| Crystal | Space group | System | Functional | C-Ge bond distance at the defect site [Å] |
|---|---|---|---|---|
| wurtzite AlN | P6_3mc | Ge–C complex (Ge_Al–C_N), Cs-symmetric defect, net charge 0 | PBEsol at r²SCAN's lattice | 1.847 |